DFT results

Within r²SCAN+rVV10, Sn-doped monoclinic ZrO2 (P21/c) with 6.25% of cation sites substituted (clamped to the polar phase's (111) plane at +2% biaxial strain, in its own lowest orientation, one quasi-random Zr30Sn2O64 cell) is found to have a Sn effective coordination number of 6.6, a mean Sn bond length of 2.117 Å, a Zr effective coordination number of 6.7, a mean Zr bond length of 2.141 Å, an O effective coordination number of 3.4 and a mean O bond length of 2.136 Å.